GaSF, Ge substituting for Ga in a sheet, 1 in 12 / DFT (PBEsol) / ionisation energy: 6.28 eV
PdNiGe (P4/nmm) / r²SCAN+SOC / electronic DOS in a window of about ±0.4 eV centered on the Fermi energy: 0.209 states/eV per atom
ScNbPt₂Sn₂ (Pmn2₁) / OFR2 / theoretical smallest valence-to-conduction band gap at the same k-point: 0.923 eV
La₂Zn₆Ge₃ (P-62m), Al-on-Zn substitution (AlZn) (7-fold site), 1 out of 18 / DFT (r2SCAN) / unit-cell parameter a: 7.683 Å / c-axis length: 4.132 Å / mean distance between the dopant and its 7 nearest neighbours: 2.737 Å / per-atom volume change ΔV/V0: 0.198 %
Ga₂Al₃As₃Sb₂ (I-4m2), (100) surface plane, d_slab = 6.2 Å / GAM / conduction band minimum below the vacuum level: 4.55 eV
K₂HfHF₅ (Amm2) / SevenNet-l3i5 (machine-learned potential) / V/N: 14.3 Å3/atom
TaPd (P4/nmm), Ga-on-Pd substitution (GaPd), 1 out of 16 / hybrid DFT (HSE06) / electronic DOS in a window of about ±0.4 eV centered on the Fermi energy: 0.446 states/eV per atom
TiAl₂ (I4₁/amd), Ta-on-Ti substitution (TaTi), 1 out of 8 / HISS / electronic DOS in a window of about ±0.4 eV centered on the Fermi energy: 0.328 states/eV per atom